Calculated properties

r²SCAN+rVV10 gives ZnLa3N (Pm-3m) a La-5d N(EF) per eV per La atom of 1.00, a La-4f N(EF) per eV per La atom of 0.075, a Zn-3d N(EF) per eV per Zn atom of 0.011 and a N-2p N(EF) per eV per N atom of 0.036.
r2SCAN gives Sc6GeSb2Te3 (C2/m) a Sc-3d N(EF) per eV per Sc atom of 0.71, a Ge-4s N(EF) per eV per Ge atom of 0.002, a Ge-4p N(EF) per eV per Ge atom of 0.054, a Sb-5s N(EF) per eV per Sb atom of 0.004, a Sb-5p N(EF) per eV per Sb atom of 0.069 and a Te-5s N(EF) per eV per Te atom of 0.003.
r²SCAN+rVV10 predicts that Bi3La8SbTe4 (R-3m) has a Te-5s N(EF) per eV per Te atom of 0.004 and a Te-5p N(EF) per eV per Te atom of 0.060.
r2SCAN gives ScZrSeS (R3m) a Sc-3d N(EF) per eV per Sc atom of 1.56, a Zr-4d N(EF) per eV per Zr atom of 1.10, a Se-4p N(EF) per eV per Se atom of 0.077 and a S-3p N(EF) per eV per S atom of 0.13.